r²SCAN+D3(BJ) run on ordered Sn0.625Ge0.375P [Cm, #8] finished: energy of mixing from GeP and SnP in the R-3m structure = 25.48 meV/atom
rev-vdW-DF2 run on ordered Sn0.75Ge0.25P [C2/m, #12] finished: energy of mixing from GeP and SnP in the R-3m structure = 16.26 meV/atom